C6H2F4 (P21/c), at 6 GPa / rVV10 / lowest optical phonon frequency at Γ (imaginary shown as negative) 62.18 cm-1
MgCuSn2Sb4 (#82) / PET-OMAD-S (machine-learned potential) / lowest optical phonon frequency at Γ (imaginary shown as negative) 22.24 cm-1
Ta2GaSi (#194) / PET-OMat-S (machine-learned potential) / lowest optical phonon frequency at Γ (imaginary shown as negative) 78.48 cm-1
elemental silicon (#12), under biaxial strain of +1.2% in the (010) plane / PBEsol / lowest optical phonon frequency at Γ (imaginary shown as negative) 75.50 cm-1
Au2CuSn (R3m) / PBEsol / lowest optical phonon frequency at Γ (imaginary shown as negative) 80.21 cm-1
RbNaPb2P2 (#156) / PBEsol / lowest optical phonon frequency at Γ (imaginary shown as negative) 28.03 cm-1
BaSiOSe2 (P212121) / SevenNet-0 (machine-learned potential) / lowest optical phonon frequency at Γ (imaginary shown as negative) 27.70 cm-1
Ta3Mo4 (#160) / PET-OMat-S (machine-learned potential) / lowest optical phonon frequency at Γ (imaginary shown as negative) 123.4 cm-1
PdNi3 (#139) / PET-OMat-S (machine-learned potential) / lowest optical phonon frequency at Γ (imaginary shown as negative) 115.2 cm-1
CsTlIn2ICl3 (#6) / PBEsol / lowest optical phonon frequency at Γ (imaginary shown as negative) 20.56 cm-1 / ε∞ (isotropic average) 4.428 / directionally averaged long-wavelength refractive index 2.104
lithium metatantalate (#127) / PBEsol / lowest optical phonon frequency at Γ (imaginary shown as negative) -194.6 cm-1 / ε∞ (isotropic average) 5.463 / directionally averaged long-wavelength refractive index 2.337 / signed birefringence (nε − nω) 0.001 [experimental value: LiTaO3 (R3c): electronic permittivity = 4.527 (single crystal, along c, 300 K, polarized infrared reflectivity), refractive index = 2.176 (single crystal, n0), size of the birefringence = 0.002 (stoichiometric composition)]
CrRuFeGa (#216) / PET-OMat-S (machine-learned potential) / lowest optical phonon frequency at Γ (imaginary shown as negative) 162.5 cm-1